Hg$_{3}$(BF$_{4}$)$_{2}$S$_{2}$ (space group I$\bar{4}$) / r2SCAN with spin-orbit coupling / inversion energy by r2SCAN (negative if inverted): 0.90 eV